r2SCAN+rVV10 run on Mn3Sb2 (space group P-4m2, no. 115) finished: heat of formation = -0.09 eV per atom
DFT (r2SCAN) run on SrNiPt2Si2 (space group Cmmm, no. 65) finished: heat of formation = -0.81 eV per atom
r2SCANh run on Li2BeS2 (space group Fdd2, no. 43) finished: heat of formation = -1.32 eV per atom
DFT (PBE) run on Cr3ReB4 (space group Imm2, no. 44) finished: ρ = 9.08 g/cm^3, signed distance to the hull of all other phases (positive above) = 45 meV/atom, cohesive energy (E_coh) = 6.09 eV per atom, DOS at the Fermi level = 0.60 per eV per atom
r2SCAN+rVV10 run on GeH4 (space group P212121) finished: ρ = 1.98 g/cm^3, signed distance to the hull of all other phases (positive above) = 104 meV/atom, cohesive energy (E_coh) = 2.58 eV per atom
r2SCAN+rVV10 run on NaLi2BiS3 (space group P3m1, no. 156) finished: average volume per atom = 20.6 Å³/atom
r2SCAN with independent particles and HSE06's gap, at 589 nm run on boron trioxide (B2O3) (space group Fdd2, no. 43), gap: HSE06, wavelength: 589, thickness: 500 finished: refractive index at 589 nm (for photon energies below the direct gap) = 1.56, Δn at 589 nm (for hν < direct Eg) = 0.144
hybrid DFT (HSE06) run on NaSbTeO6 (space group P21, no. 4) finished: calculated minimum direct band gap = 2.76 eV